DFT results

Formula; Functional; Remark; Result
amorphous Ge19Se47S22Te12; r2SCAN+rVV10; "a learned potential made the glass; this method failed its lab check; its conductivities tend to be low"; Allen–Feldman κ at 600 K 0.126 W/(m K)
a-Hf₀.₃₅Lu₀.₃₄Zr₀.₃₁O₁.₈₃; r2SCAN+rVV10; "a learned potential made the glass; this method failed its lab check; its conductivities tend to be low"; "Allen–Feldman κ at 100 K 0.400 W/(m K); Allen–Feldman κ at 150 K 0.555 W/(m K); Allen–Feldman κ at 200 K 0.671 W/(m K); Allen–Feldman κ at 250 K 0.754 W/(m K); Allen–Feldman κ at 400 K 0.883 W/(m K); Allen–Feldman κ at 500 K 0.922 W/(m K)"
a-La₀.₆Ti₀.₂₅Zr₀.₁Si₀.₀₅O₁.₇; r2SCAN+rVV10; "a learned potential made the glass; this method failed its lab check; its conductivities tend to be low"; Allen–Feldman κ at 600 K 0.872 W/(m K)
a-Se₈₅Si₁₅; r2SCAN+rVV10; "a learned potential made the glass; this method failed its lab check; its conductivities tend to be low"; Allen–Feldman κ at 600 K 0.127 W/(m K)
a-Zr₀.₅₆Ti₀.₂₃Al₀.₂₁O₁.₈₉₅; r2SCAN+rVV10; "a learned potential made the glass; this method failed its lab check; its conductivities tend to be low"; Allen–Feldman κ at 600 K 1.29 W/(m K)
a-Si–C–H (11 at.% Si, 52 at.% C and 37 at.% H, 1.723 g/cm3); r2SCAN+rVV10; "a learned potential made the glass; this method failed its lab check; its conductivities tend to be low"; Allen–Feldman κ at 600 K 0.872 W/(m K)
a-Zr₀.₃₃Si₀.₃₁Ti₀.₁₉Hf₀.₁₇O₂; r2SCAN+rVV10; "a learned potential made the glass; this method failed its lab check; its conductivities tend to be low"; "Allen–Feldman κ at 100 K 0.392 W/(m K); Allen–Feldman κ at 150 K 0.555 W/(m K); Allen–Feldman κ at 200 K 0.675 W/(m K); Allen–Feldman κ at 250 K 0.762 W/(m K); Allen–Feldman κ at 400 K 0.910 W/(m K); Allen–Feldman κ at 500 K 0.959 W/(m K)"
a-C (3.464 g/cm3); r2SCAN+rVV10; "a learned potential made the glass; the glass is under strong stress; this method failed its lab check; its conductivities tend to be low"; Allen–Feldman κ at 600 K 4.84 W/(m K)